* YTaN₂ (space group R3̄m): DFT-PBEsol (remark: without LO-TO splitting) top optical phonon 535 cm⁻¹